Formula & Symmetry & Method & Remark & Electron peak velocity v$_{peak}$ [10⁷ cm/s] & Applied field needed to bring electrons to 90% of their highest drift velocity [kV/cm] & Electron drift mobility in the field direction from Monte Carlo simulation [cm²/Vs] & Field E$_{peak}$ of maximum electron drift velocity [kV/cm] & Mean electron energy ⟨E⟩ (F = 300 kV/cm) [eV] & Average electron transit velocity for the first 50 nm traveled in a 300 kV/cm field [10⁷ cm/s] \\
\hline
BaSrInSbO$_6$ & F-43m & ensemble Monte Carlo (on r²SCAN's valleys corrected by HSE06) & with imaginary phonons left out & 2.40 & 280 & 130 & 360 & 0.397 & 2.09 \\